First-principles data

Compound, Space group, Functional, Result
orthorhombic PbCdSe2, "Pmc2_1, no. 26", PBEsol, softest optical mode frequency at q = 0 (negative if unstable) 10.85 cm^-1; onset of the high-absorption region (α ≥ 10/μm) 2.038 eV; reflectivity at 589 nm 37.70 %; refractive index at 589 nm 4.075; extinction coefficient at 589 nm 0.639; refractive index at 193 nm 1.402
hexagonal Y3MnAl3Sn2, "P-62m, no. 189", MACE-MPA-0 (machine-learned potential), softest optical mode frequency at q = 0 (negative if unstable) 93.04 cm^-1
TiNb2Al, P42/mmc, PET-OMat-S (machine-learned potential), softest optical mode frequency at q = 0 (negative if unstable) 40.71 cm^-1
orthorhombic Al5Ag, "Pmma, no. 51", PBEsol, softest optical mode frequency at q = 0 (negative if unstable) 65.70 cm^-1